## MgCaSi₂O₆ diopside
HSEsol results
computed smallest direct gap: 7.02 eV
ρ: 3.33 g cm⁻³
formation energy ΔEcp relative to the most competing phases: -14 meV/atom
lab value: density = 3.27 g/cm³ (diopside, mean value for mineral)